Simulation summary

formula  space group  system  functional  remark  calculated Eg [eV]  observed
Ga2AlP2Sb  I-4m2, no. 119  at a pressure of 3 GPa  r2SCAN  -  0.88  -
cubic BAs  -  (110) biaxial strain, ε = +1%  GLLB-SC  -  1.64  unstrained BAs (zincblende, F-43m): band gap = 1.82 eV
AlNbO4  F-43m, no. 216  at a pressure of 4 GPa  rMGGAC  -  5.77  -
8H-ZnS  P63mc  at 3 GPa  PBEsol  -  2.25  ZnS (8H, P63mc) at ambient pressure: band gap = 3.83 eV
Hg2Zn3S4Se  R3m  -  TPSSh  -  0.50  -
V3W5  P4/mmm, no. 123  with the lattice vectors of Ta3W5  HSE06  -  0.00  -
ordered AgInTe0.5Se1.5  C2, no. 5  -  evGW0@r²SCAN  -  0.75  -
NiAu  P4/nmm, no. 129  -  HSEsol  doubtful: the cell isn't fully relaxed  0.00  -